| Formula | Space group | Case | Theory | Remark | Result |
|---|---|---|---|---|---|
| RhAl (CsCl-type), defect-free bulk | - | tensile test along the (111) normal at 0 K with fixed in-plane lattice parameters and no shear, slip prevented by using the smallest cell, tension taken as positive | r2SCAN meta-GGA | - | normal stress at 30% elongation 31.0 GPa; normal stress at 33% elongation 30.5 GPa; normal stress at 36% elongation 30.0 GPa |
| MoO$_2$Br$_2$* on Mo$_3$Si(110) (Si-terminated) with 5.9 I per nm² pre-adsorbed | - | slab cell with a surface area of 1.35 nm² | rev-vdW-DF2 | the layer rearranges into a higher form than its reference, and a lower one may exist | shortest Mo-Si distance (adsorbate Mo, surface Si) 2.45 Å; minimum Mo-Mo bond length between adsorbate and surface 2.72 Å; shortest Br-Mo distance (adsorbate Br, surface Mo) 2.70 Å; shortest O-Si distance (adsorbate O, surface Si) 1.67 Å; shortest O-Mo distance (adsorbate O, surface Mo) 2.11 Å; max. Mo-Br bond length (adsorbate) 2.79 Å |
| bare Ag(111) | - | ordered monolayer of the alkyne C12H5F17 (R-C≡CH → RCC* + ½ H2, R = 1H,1H,2H,2H-perfluorodecyl) | rev-vdW-DF2 | not checked against measurements; a small difference, which magnifies errors | grafting energy per additional molecule between grafting densities of 2.32 and 2.78 nm⁻² (negative = favourable) -1.0 eV; grafting energy per additional molecule between grafting densities of 2.78 and 3.47 nm⁻² (negative = favourable) -0.9 eV |
| β-Ga$_2$O$_3$ | C2/m, #12 | $\mathrm{Ca_{Ga}}$-$\mathrm{Fe_{Ga}}$ pair, charge -1, spin 5/2, on the Ga site with 6 O at a mean 2.00 Å and the Ga site with 6 O at a mean 2.00 Å, about C1 symmetry, nucleus: O with 2 Ga at 1.83 to 1.97 Å, 1 Fe at 2.07 Å and 1 Ca at 2.31 Å, 2.07 Å from the atom with the most spin | r2SCAN on HSE06 geometries | - | eQV_zz/h at the ¹⁷O nucleus 4.11 MHz; Voronoi atomic spin population ρ 0.098 electrons |
| 4H-SiC | P6$_3$mc, #186 | $\mathrm{Nb_{Si}}$, 4H structure, k site of the Si sublattice, charge-neutral defect, 1 unpaired spin | r2SCAN + T-matrix | not checked against measurements; leaves out scattering by the defect's spin or reorientation; rough, as its electronic state depends on the k-points; the force constants are rough | lowest resonant phonon-scattering frequency, sharp or broad, from the scattering phase shifts 3.5 THz |
| gaseous SiMe3(nBu) | - | name: butyltrimethylsilane | G0W0@ωB97X-D3(BJ)//ωB97X-D3(BJ) | - | vertical ionization energy from occupied level 13 (counted from the HOMO, degenerate levels as one) 15.6 eV; vertical ionization energy from occupied level 14 (counted from the HOMO, degenerate levels as one) 16.1 eV; vertical ionization energy from occupied level 15 (counted from the HOMO, degenerate levels as one) 19.2 eV |
| slab model of the orthorhombic Pca21 Hf$_{0.5}$Zr$_{0.5}$O$_2$ (010) surface (free-standing, 6 cation layers) | - | polar axis c, Hf and Zr in alternate planes, 2×1 cell, bare, doped with 1 Ti for Hf per 53 Å² cell, dopants in the outermost cation layer | r2SCAN on r2SCAN+rVV10 geometries | the same calculation in r2SCAN+rVV10 missed its lab check | E$_{seg}$ (vs. middle of the film, negative = favorable) -0.637 eV per Ti |
| cobalt silicide CoSi$_2$ | Fm$\bar{3}$m, #225 | vacancy-assisted Zn migration, substitutional on the Si site, paired with V_Si | r2SCAN meta-GGA | this method missed its lab check; a structure wasn't relaxed in its final electronic state; an upper bound | activation energy of diffusion at a fixed vacancy concentration 1.31 eV |
| gaseous RuCpH(CO) | - | name: carbonyl(cyclopentadienyl)hydridoruthenium | CCSD(T)//ωB97X-D3(BJ) | not checked against measurements | vertical ionization potential 7.72 eV; ionization energy (adiabatic) 7.33 eV; vertical electron affinity (VEA) 1.16 eV; VDE (anion) 1.82 eV |
| reaction Al(C2H5)2(Cp)* → Al(C2H5)(Cp)* + C2H5* on Al-terminated Ni2Al3(10-11) | - | - | optB88-vdW//rev-vdW-DF2 | the same calculation in rev-vdW-DF2 missed its lab check; no saddle was found on the path | E$_a$,app along the proposed path (gas-phase reactant as reference) -1.85 eV |
| H$_2$O$_2$* → OOH* + H* on Rh(111) precovered with 3.0 PF$_3$/nm² | - | slab cell with a surface area of 1.01 nm² | harmonic transition-state theory on rev-vdW-DF2 | this method missed its lab check on clean surfaces' barriers; only an estimate, as no saddle converged; further bonds break past the saddle | decadic logarithm of the forward rate coefficient in s⁻¹ at 200 °C 8.9; decadic logarithm of the forward rate coefficient in s⁻¹ at 300 °C 9.4; decadic logarithm of the forward rate coefficient in s⁻¹ at 400 °C 9.8 |
| fluorite CaF$_2$ | - | $\mathrm{La_{Ca}}$, total magnetic moment 1 μB for q = 0 and 0 μB for q = -1, metastable configuration at q = 0 | r2SCAN meta-GGA | such barriers missed their lab check, and real ones can be far lower | classical barrier to electron trapping by the defect in charge state 0, from configuration-coordinate curves 0.04 eV; Marcus barrier height for electron trapping at the defect with charge 0 0.04 eV |
| a-InGaZnO$_4$ terminated by OH at an areal density of 6.9 nm⁻² | - | band of the Ga-O stretch of OH bonded to Ga and W (mixed with the antisymmetric W-F stretch of F bonded to W; Ga-F stretch of F bonded to Ga and W; one mode per cell) at the reacting site before the step O-WF5* + H2O → O-WF4(OH)* + HF (earlier: WF6 binds at O-H and loses F as HF), 1.2 nm² per periodic cell | DFT (PBEsol) | one small patch, and a learned potential made the glass | mean length of the bonds involved in the stretch 1.964 Å |
| β-Si$_3$N$_4$(10$\bar{1}$0) with 4.5 NH$_2$/nm² and 4.5 NH/nm² | - | band of the antisymmetric deformation of CH3 bonded to N (12 modes per cell) at the reacting site after the step N-H* + Hf(NMe2)4 → N-Hf(NMe2)3* + HNMe2, 1.3 nm² per periodic cell | r2SCAN+rVV10 | such values missed their lab check in r2SCAN+rVV10; the product may have lower forms | intensity-weighted harmonic frequency ΣI_iω_i/ΣI_i 1480 cm-1; harmonic wavenumber ν̃ of the deuterated analogue (D instead of H) 1065 cm-1 |
| monoclinic HfO$_2$ | - | $\mathrm{In_{Hf}}$-$\mathrm{Sn_{Hf}}$ pair, charge 0, spin 1/2, about C1 symmetry, nucleus: O with 2 Hf at 2.14 to 2.22 Å and 1 In at 2.22 Å, with the most spin | r2SCAN on HSE06 geometries | a lower, rearranged state exists; in a test radical the isotropic part was over 25% off the all-electron value | isotropic hyperfine parameter a for ¹⁷O -82.3 MHz; ¹⁷O anisotropic hfi parameter (A∥ − a)/2 -104 MHz |
| the aqueous cleavage of the Si-O bond of SiF3-OSiH3 (a cluster model of SiO2) by F⁻ | - | 6 further explicit waters, etchant at 1 mol/L, associative path | LC-ωPBE-D3(BJ)/SMD//B3LYP-D4 | this method missed its lab check | relative Gibbs energy of intermediate 1 (adduct, 25 °C, separated reactants = 0) -32.5 kJ mol⁻¹; free energy of the second transition state (formation of the Si–O bond) relative to the isolated reactants at 25 °C -13.1 kJ mol⁻¹; Gibbs free energy of the second intermediate (adduct) relative to the separated reactants at 25 °C -37.8 kJ mol⁻¹; ΔG(INT3, adduct) vs. separated reactants at 25 °C -19.5 kJ mol⁻¹; Gibbs free energy of the fourth intermediate (adduct) relative to the separated reactants at 25 °C -19.9 kJ mol⁻¹; free energy of TS5 (Si-O bond breaking) at 25 °C with respect to the separated reactants -3.1 kJ mol⁻¹ |
| aqueous cleavage of the Si-Si bond of SiF-Si at a corner of a ten-atom cage cut from silicon and capped with H, as on a (111) face (a cluster model of silicon) by water (helped by H3PO4) | - | 3 additional explicit water molecules, 1 M etchant, associative mechanism | r2SCAN-D4/SMD//B3LYP-D4 | this method missed its lab check | activation free energy at 25 °C (largest rise from the reactants or any earlier minimum) 104.6 kJ mol⁻¹; log10 of the reaction rate per bond in 1/s from the Eyring equation at 25 °C with 1 M etchant -5.5 |
| non-crystalline Ga-Zn oxide of metal composition Ga:Zn = 1:5 | - | O atom (bonded to 1 Ga and 3 Zn; 3.14 Å from the defect) at an O vacancy (charge 0; the missing O was bonded to 1 Ga and 3 Zn; nearest metals Zn at 1.6 Å, Ga at 1.6 Å, Zn at 2.4 Å, Zn at 2.4 Å and Ga at 3.2 Å) | HSE06 on r2SCAN geometries | such values missed their lab check; a learned potential made the glass | electric quadrupole coupling constant C_Q of the O-17 nucleus 3.94 MHz |
| zinc-blende GaAs | - | $\mathrm{Te_{As}}$-$\mathrm{V_{As}}$ pair, M$_{tot}$ = 0 μ_B at q = +2, M$_{tot}$ = 1 μ_B at q = +1 | HISS | one charge is never the lowest (negative U); other motions may carry the capture; such barriers missed their lab check, and real ones can be far lower | Marcus barrier height for electron trapping at the defect with charge +2 0.06 eV |
| gaseous GaCl2(NiPr2) | - | name: dichloro(diisopropylamido)gallium | G0W0@ωB97X-D3(BJ)//ωB97X-D3(BJ) | not checked against measurements | vertical ionization energy from occupied level 20 (counted from the HOMO, degenerate levels as one) 23.3 eV; vertical ionization energy from occupied level 21 (counted from the HOMO, degenerate levels as one) 24.4 eV; vertical ionization energy from occupied level 22 (counted from the HOMO, degenerate levels as one) 25.0 eV; vertical ionization energy from occupied level 23 (counted from the HOMO, degenerate levels as one) 25.0 eV; vertical ionization energy from occupied level 24 (counted from the HOMO, degenerate levels as one) 26.9 eV; vertical ionization energy from occupied level 25 (counted from the HOMO, degenerate levels as one) 27.2 eV |
| freestanding ZrO$_2$ membrane with (112) faces and 8 cation layers, derived from the tetragonal P42/nmc polymorph | - | indexed using lattice constants 3.6 × 3.6 × 5.2 Å, double-sided O adsorption as peroxo species, +3 O per face per lateral cell of 37 Å² | PBEsol on r2SCAN+rVV10 geometries | not checked against measurements; the bare film is only metastable | oxygen adsorption energy E$_{ads}$ per adatom in the peroxo configuration, with respect to the clean film and O$_2$ (exothermic if negative) 0.203 eV |
| zircon (ZrSiO$_4$) | - | $\mathrm{H_{i}}$-$\mathrm{H_{i}}$ pair, charge +1, spin 1/2, about C1 symmetry, nucleus: Si with 4 O at 1.60 to 1.69 Å, 3.87 Å from the atom with the most spin | r2SCAN on HSE06 geometries | this charge is never the stable one; the isotropic part lacks core polarization | ²⁹Si a$_{iso}$ -8.10 MHz; silicon-29 dipolar hyperfine coupling constant (A∥ − A$_{iso}$)/2 -0.38 MHz |
| amorphous indium gallium zinc oxide with an atomic ratio of In:Ga:Zn = 3:1:1 | - | O atom (bonded to 3 In and 1 Ga; 2.73 Å from the defect) (the higher in coupling of 2 such) at an O vacancy (charge +2; the missing O was bonded to 4 In; nearest metals In at 2.2 Å, In at 2.6 Å, In at 2.7 Å, In at 3.1 Å and In at 3.6 Å) | HSE06 on r2SCAN geometries | such values missed their lab check; a learned potential made the glass | electric quadrupole coupling constant C_Q of the O-17 nucleus -2.88 MHz |
| first transition state in the aqueous cleavage of the Si-H bond of SiH2(NH2)-H (a cluster model of hydrogen-rich nitride or polysilazane) by HF | - | 3 further explicit waters, etchant at 1 mol/L, associative path; at this point: Si-F forms | ωB97M-V/SMD//B3LYP-D4 | - | Wiberg bond index (WBI) for the Si-H bond to the departing group 0.95; central Si atomic charge (IAO) 0.95 e; leaving H atom charge (IAO) -0.14 e; Si-F Wiberg bond order (forming bond) 0.10 |
| ordered In$_{0.25}$Al$_{0.75}$P | P$\bar{4}$3m, #215 | $\mathrm{Mg_{i}}$, ordered alloy, elemental reference states for all atomic chemical potentials | r2SCAN with HSE06 band edges | a lower state may be missing; not checked against measurements | defect formation energy with E$_F$ halfway between the VBM and CBM 1.04 eV; preferred defect charge q with the electron chemical potential at mid-gap 2 e |
| ordered Ga$_{0.875}$Al$_{0.125}$As | F$\bar{4}$3m, #216 | $\mathrm{Sb_{Al}}$, chemically ordered alloy | r2SCAN with HSE06 band edges | spin-orbit coupling matters here, and is left out | double donor level (2+/1+) above E$_v$ 0.73 eV; double donor level (2+/1+) below E$_c$ 0.75 eV; donor level (1+/0) above E$_v$ 1.22 eV; donor level (1+/0) below E$_c$ 0.26 eV |
| amorphous indium gallium zinc oxide with an atomic ratio of In:Ga:Zn = 1:4:1 | - | O atom (bonded to 1 In, 2 Ga and 1 Zn; 2.53 Å from the defect) at an O vacancy holding one H (charge -1; as H on metal; the missing O was bonded to 1 In and 2 Ga; nearest metals In at 1.7 Å, Ga at 1.9 Å, Ga at 1.9 Å, Ga at 3.2 Å and Ga at 3.6 Å) | LAK on r2SCAN geometries | such values missed their lab check; a learned potential made the glass; metals trap two of the electrons, and in HSE06 such forms are almost never as stable as charge +1 | electric quadrupole coupling constant C_Q of the O-17 nucleus -3.39 MHz |
| NH/TiN(111) (1 ML, bulk-continuation N sites) | - | surface N atom (bonded to H and 3 Ti, and to B of the adsorbate; donating 2 H bonds to N; 0.2 Å above the adsorbate-free surface's top heavy atom) beside intact adsorbed BF3, coverage = 1.08/nm2 | r2SCAN+rVV10 | an idealized termination | bonded N–H distance 1.04 Å; smallest bonded N–Ti distance 2.16 Å; length of the longest nitrogen–titanium bond 2.20 Å; r(N_surf–B_ads) 1.59 Å; r(H···N) of the shortest donated H-bond 2.12 Å |
| tantalum aluminum carbide Ta$_2$AlC | P6$_3$/mmc, #194 | vacancy-assisted Ir migration, substitutional on the Al site, paired with V_Al | r2SCAN meta-GGA | - | Ir magnetic moment at the saddle point 0 μ_B; transition-state relaxation volume 0.7 Å3; d$_{min}$(Ir-Al) at the TS 2.47 Å; d$_{min}$(Ir-Ta) at the TS 2.58 Å |
| bond scission in SiH$_2$N(CH$_3$)$_2$* to give N(CH$_3$)$_2$* and SiH$_2$* on NiSi(010) with a mixed Ni–Si termination (axis convention b < a < c) | - | - | harmonic transition-state theory on r2SCAN+rVV10//rev-vdW-DF2 | the same calculation in rev-vdW-DF2 missed its lab check on barriers | decadic logarithm of the forward rate coefficient in s⁻¹ at 200 °C 11.6; decadic logarithm of the forward rate coefficient in s⁻¹ at 300 °C 11.9; decadic logarithm of the forward rate coefficient in s⁻¹ at 400 °C 12.1; log10 of the site-normalized backward rate constant in s⁻¹ at unit coverages, 300 °C 9.3 |
| rock-salt MgO | - | $\mathrm{Ga_{Mg}}$-$\mathrm{Ti_{Mg}}$ pair, charge -1, spin 1, about C2v symmetry, nucleus: O with 4 Mg at 1.90 to 2.11 Å and 1 Ti at 2.16 Å, 2.16 Å from the atom with the most spin, mean of 2 alike | r2SCAN on HSE06 geometries | - | eQV_zz/h at the ¹⁷O nucleus 1.90 MHz; Voronoi atomic spin population ρ 0.046 electrons |
| two-Si-coordinated N dangling bond with extra F near the interface of Si$_3$N$_4$ and the polar faces of Al$_{0.25}$Ga$_{0.75}$N | - | 1.8 Å from the N-face Al$_{0.25}$Ga$_{0.75}$N (000$\bar{1}$) interface (interface 2) into the amorphous Si$_3$N$_4$ | HISS | one site in one model; shallow levels aren't counted; a lower structure may be missing; the passivant doesn't stay bonded at the defect; the defect moves or rebonds away from this site; a nearby site is lower; a lower state of another sort isn't counted; the carrier is trapped on other atoms nearby | stable charge state at the VBM of Al$_{0.25}$Ga$_{0.75}$N 1 e; stable defect charge state at E$_F$ = E$_C$ of Al$_{0.25}$Ga$_{0.75}$N -2 e |